DFT results

HSE06+D3(BJ) run on HgGaF4 [P-1, #2] finished: volume = 14 Å³/atom
GFN1-xTB (tight binding) run on SnGe7Si4 [P1, #1], (001) plane strained biaxially by +1.6% finished: volume = 24 Å³/atom
HSE06 run on Pd2CuSn [I4/mmm], -4.5% biaxial strain in the (010) plane finished: volume = 15 Å³/atom
MS-B86bl run on TaPd6Zn [P4/mmm] finished: volume = 15 Å³/atom
r2SCAN run on Cd2Hg2ZnS5 [R3m, #160] finished: volume = 24 Å³/atom
PET-OMAD-S (machine-learned potential) run on BaPbS2 [Pm] finished: volume = 30 Å³/atom
SOGGA run on ScTi2InC [P4/mmm, #123] finished: volume = 16 Å³/atom
r2SCAN run on Zr3N [P6322, #182] finished: volume = 18 Å³/atom
PBEsol run on BaSr3Mg2Sb4 [Cm] finished: volume = 34 Å³/atom
EAM (force field) run on WPd3 [I4/mmm, #139], pressurized to 10 GPa finished: volume = 15 Å³/atom
HSE06 run on BaMn2Bi2 [I4/mmm], at 1.5 GPa finished: volume = 30 Å³/atom
PBEsol run on Ca3Zn2P4 [C2/m, #12] finished: volume = 20 Å³/atom